DFT results

r2SCAN predicts that hexagonal HfIr6Si4 (space group P-6m2) has a formation energy of -0.80 eV/atom.
r2SCAN gives tetragonal Rb2Pd4U6S17 (space group P4/mnc) an effective density of valence states at 300 K of 4.7e+19 per cm³, a distance to the next valence band of its spin of 0.00 eV and a distance to the valence top of the other spin of 0.87 eV.
r2SCAN+rVV10 predicts that triclinic C16H10ClNO2 (space group P-1) has an electrons per atom (filled shells, C 2p) of 2.7, a band centre from the valence band top (filled shells, C 2p) of -4.86 eV, an electrons per atom (filled shells, H 1s) of 0.7, a band centre from the valence band top (filled shells, H 1s) of -5.93 eV, an electrons per atom (filled shells, O 2p) of 4.6 and a band centre from the valence band top (filled shells, O 2p) of -3.44 eV.
r2SCAN+rVV10 predicts that orthorhombic RbCaGaTe3 (space group Cmcm) has a nearest neighbours (Ga–Te) of 2.58 Å, a nearest neighbours (Ca–Te) of 3.15 Å and a nearest neighbours (Rb–Te) of 3.68 Å.
r2SCAN+rVV10 predicts that Ba3Pt2Sb4 (space group C2/m) has an interband ε2 (0.5 eV) of 33, an interband ε2 (0.75 eV) of 33, an interband ε2 (1 eV) of 22, an interband ε2 (1.25 eV) of 17, an interband ε2 (1.5 eV) of 15 and an interband ε2 (2 eV) of 12.
r2SCAN gives BaPd8P2 (space group C2/m) a formation energy of -0.59 eV/atom.
r2SCAN gives TiNiP2 (space group P4/nmm) a permittivity at 633 nm (ε1) of 0.65 and a permittivity at 633 nm (ε2) of 28.
r2SCAN+rVV10 gives K2MgHf2Te6 (space group C2/m) a formation energy of -1.09 eV/atom.
r2SCAN gives tetragonal Pd2TaAl (space group P4/mmm) a states at the Fermi level of 0.55 per eV per atom.
r2SCAN gives orthorhombic Sr2RhAu (space group Amm2) an interband ε2 (3 eV) of 9.8 and an interband ε2 (5 eV) of 3.5.
r2SCAN+rVV10 predicts that monoclinic Cs2YPuSe4 (space group P2/m) has an energy above hull of 4 meV/atom, a cohesive energy of 4.49 eV/atom, a density of 5.78 g/cm³ and a formation energy with spin-orbit coupling of -1.925 eV/atom.
r2SCAN gives LaNiPdAs2 (space group P4/nmm) an absorption of a small sphere in water (400 to 700 nm) of 16 μm²/μm³ and an absorption of a small sphere in water (700 to 1350 nm) of 7.6 μm²/μm³.
r2SCAN predicts that K3NpO2F5 (space group I41/amd) has an energy above hull of 0.0 meV/atom, a cohesive energy of 4.74 eV/atom, a density of 4.21 g/cm³ and a formation energy with spin-orbit coupling of -3.212 eV/atom.
r2SCAN+rVV10 gives tetragonal Rb3Pb2Br2Cl5 (space group I4/mmm) a mean Bader basin volume (Rb) of 32.6 Å³, a mean Bader basin volume (Pb) of 22.7 Å³, a mean Bader basin volume (Br) of 50.1 Å³ and a mean Bader basin volume (Cl) of 35.9 Å³.
r2SCAN predicts that orthorhombic ZrCuZnSn (space group Pmmm) has a reflectance (450 nm) of 49 %, a reflectance (550 nm) of 50 %, a reflectance (633 nm) of 45 % and a reflectance (650 nm) of 45 %.
r2SCAN gives hexagonal Zr6PdAs2 (space group P-62m) an absorption of a small sphere in water (400 to 700 nm) of 15 μm²/μm³ and an absorption of a small sphere in water (700 to 1350 nm) of 4.0 μm²/μm³.